{"formula": "Hf6CrSi2", "sg": "P-62m", "xc": "DFT-r2SCAN", "Cr-site V_zz [×10²¹ V/m²]": 4.90, "Cr quadrupolar asymmetry parameter η_Q": 0.03, "absolute value of the nuclear quadrupole coupling constant of chromium [MHz]": 17.8, "highest nuclear quadrupole resonance frequency of chromium [MHz]": 8.88, "Si-site V_zz [×10²¹ V/m²]": 1.43, "Si quadrupolar asymmetry parameter η_Q": 0.06}
{"formula": "tetragonal ZrMnPt6", "sg": "P4/mmm", "xc": "DFT-r2SCAN", "unscreened Drude plasma energy [eV]": 4.56, "smallest eigenvalue of the unscreened plasma frequency tensor [eV]": 4.00, "solar absorptance of an opaque sample [%]": 41, "visible light transmittance of a 10 nm film [%]": 13, "hyperbolic window width [eV]": 0.00, "average imaginary part of the interband relative permittivity (800–2500 nm)": 29}